DFT results

We ran BEEF-vdW on Al3CuRu2 in P4/mmm and found that its mean density of states in a window of roughly ±0.4 eV centred on EF is 0.414 states/eV per atom.
When AlCu in Pmmn (at the lattice parameters of AgAl) is calculated with DFT-PBEsol, the mean density of states in a window of roughly ±0.4 eV centred on EF is 0.337 states/eV per atom.
We ran DFT-HSE06 on Au4Sc2HgAgSi4 in Imm2 and found that its mean density of states in a window of roughly ±0.4 eV centred on EF is 0.263 states/eV per atom and its mixing energy relative to HgScAu2Si2 and AgScAu2Si2 in the P-6m2 structure is 12.01 meV atom⁻¹.
We ran HISS on VMo4ZrN6 in R3 (at the lattice parameters of ZrNb4VN6) and found that its mean density of states in a window of roughly ±0.4 eV centred on EF is 0.471 states/eV per atom.
When Al3PdSr2 in P-6m2 is calculated with DFT-HSE06, the mean density of states in a window of roughly ±0.4 eV centred on EF is 0.534 states/eV per atom, the modulus of rigidity (Hill average) is 18.23 GPa, the Hill Young's modulus EH is 47.98 GPa, the elastic modulus C11 is 85.13 GPa, the elastic modulus C12 is 44.52 GPa and the elastic modulus C13 is 37.01 GPa.
We ran HSEsol+SOC on AlPd3 in I4/mcm and found that its mean density of states in a window of roughly ±0.4 eV centred on EF is 0.341 states/eV per atom.
We ran DFT (LDA) on Sn3CdSe4 in Pm-3m and found that its mean density of states in a window of roughly ±0.4 eV centred on EF is 0.177 states/eV per atom, its modulus of rigidity (Hill average) is 28.82 GPa, its Hill Young's modulus EH is 75.18 GPa, its largest normal-mode wavenumber at the simulation cell's Brillouin-zone center is 110.6 cm⁻¹, its mixing energy relative to CdSe and SnSe in the Fm-3m structure is 10.52 meV atom⁻¹ and its Poisson's ratio (Hill) is 0.304.
We ran rVV10 on black P and found that its mean density of states in a window of roughly ±0.4 eV centred on EF is 0.062 states/eV per atom.
We ran DFT-r2SCAN on CdMn2V in Cmmm (remark: doubtful) and found that its mean density of states in a window of roughly ±0.4 eV centred on EF is 0.418 states/eV per atom, its spin polarization around the Fermi energy is 3.29 %, its largest normal-mode wavenumber at the simulation cell's Brillouin-zone center is 255.0 cm⁻¹ and its largest atomic spin magnetic moment is 3.769 μ_B.
When Zn2LiAu3 in P4/mmm is calculated with LAK, the mean density of states in a window of roughly ±0.4 eV centred on EF is 0.242 states/eV per atom.
When Co3NiSi8 in Pm-3m is calculated with DFT-PBEsol, the mean density of states in a window of roughly ±0.4 eV centred on EF is 0.293 states/eV per atom.
We ran revTPSS on Ta2Nb3W in Cm and found that its mean density of states in a window of roughly ±0.4 eV centred on EF is 1.180 states/eV per atom.
When Ti5S2Se6Te2 in P3m1 (+2% (0001) biaxial strain) is calculated with r2SCAN+rVV10, the mean density of states in a window of roughly ±0.4 eV centred on EF is 0.401 states/eV per atom, the strain energy Es is 6.941 meV atom⁻¹ and the ⟨σ∥⟩ (tension positive) is 2.403 GPa.
We ran WC on Pt5Ba in P6/mmm and found that its mean density of states in a window of roughly ±0.4 eV centred on EF is 0.705 states/eV per atom.
When fluorite-type PtSn2 in Fm-3m is calculated with r2SCAN-L (remark: doubtful), the mean density of states in a window of roughly ±0.4 eV centred on EF is 0.426 states/eV per atom.
We ran optB88-vdW on Zr3C in C2/m and found that its mean density of states in a window of roughly ±0.4 eV centred on EF is 0.884 states/eV per atom.